| crystal | space group | method | modulus of rigidity (G) [GPa] | E [GPa] |
|---|---|---|---|---|
| cubic IrPd12Pt12Cu7 | Pm-3m | r2SCAN | 69 | 187 |
| cubic Ag3Sn5P6 | I-43m | r2SCAN | 30 | 76 |
| cubic ScHf3Pt4Ge4 | P-43m | r2SCAN | 54 | 146 |
| ScGaTeO6 | P42nm | r2SCAN+rVV10 | 101 | 260 |
| rhombohedral YInTe2 | R-3m | r2SCAN+rVV10 | 22 | 54 |
| tetragonal TiVC2 | I41/amd | r2SCAN | 217 | 521 |
| tetragonal ordered In0.5Al0.5P | I-42d | r2SCAN+rVV10 | 42 | 107 |
| tetragonal Na2La2Mn2AlO10 | I4/mmm | r2SCAN | 50 | 133 |
| tetragonal Sc4Sb2O | I4/mmm | r2SCAN | 43 | 111 |
| hexagonal CsY6Ni3Si3Cl6 | P-62m | r2SCAN+rVV10 | 17 | 42 |
| orthorhombic Y3RhSn2 | Pnma | r2SCAN | 34 | 88 |
| triclinic In3Al3SiS8 | P-1 | r2SCAN+rVV10 | 10 | 26 |